Computed values

1. clean (10-10) surface of GaN, surface Ga atom (bonded to 3 N, and to Cl of the adsorbate; 0.1 Å below the adsorbate-free surface's top heavy atom; Ga-N 1.89 to 1.99 Å, Ga-adsorbate Cl 2.25 Å; one of 2 alike) beside intact adsorbed TaCl5, coverage 1.01 per nm²: r²SCAN ΔSCF on r²SCAN+rVV10 geometries (remark: its lab check passed, but had no case like this; partly dissociated, with a bond stretched by over 18%; its calibration, in a metal, may not carry over) core-level Ga 2p3/2 binding energy (from the vacuum level of the adsorbate-free surface, calibrated to one measured line) 1122.50 eV
2. extra Co atom in phosphosilicate glass with one P to eight Si, charge 0, mean over cells' lowest sites: DFT-r2SCAN (remark: not checked against measurements; the glass is a bond-switching model) solution energy (against bulk Co) 2.42 eV, solution energy (against a free Co atom) -2.21 eV
3. a free-standing (111) film of 6 cation layers cut from monoclinic (P21/c) Hf0.5Zr0.5O2, Hf and Zr in alternate planes, bare, doped with 2 N for O and 1 O vacancy per 49 Å² cell, dopants in the second cation layer: LDA on r²SCAN+rVV10 geometries (remark: not checked against measurements; includes a lasting rearrangement of the host) solution energy (taking up NH3 and giving off H2O) 2.845 eV per N, change on doping in the vacuum-level step (face near the dopants minus far face) -0.64 eV
4. reaction Cu(acac)2(g) + 2/3 CH3CH(CH3)OH(g) → Cu(s) + 2 CH3C(CH3)O(g) + 2 CH2CO(g) + C2H2(g) + 2/3 H2O(g), acac: acetylacetonate: optB88-vdW//rev-vdW-DF2 (remark: this method missed its lab check, putting depositions too far uphill) electronic reaction energy 4.68 eV, reaction free energy with each gas at 1 bar (200 °C) 0.94 eV, reaction free energy with each gas at 1 bar (300 °C) 0.26 eV, reaction free energy with each gas at 1 bar (400 °C) -0.43 eV